Computed values

We ran r2SCAN+rVV10 on trigonal CuSi<sub>2</sub>P<sub>3</sub> (0001) (space group No. 144) (remark: may be polar) and found that its surface energy is 1.13 J/m2. We ran r2SCAN+rVV10 on cubic ThTc<sub>3</sub>C (211) (space group No. 221) and found that its surface energy is 2.54 J/m2.